monoclinic Sc2Cu2STe3 (space group C2), (100) biaxial strain, ε = +1%; r2SCAN+D3(BJ); theoretical band gap: 0.00 eV
cubic RuScNaH6 (space group F-43m), in the unit cell of NaYRuH6; DD-RSH-CAM+SOC; theoretical band gap: 4.35 eV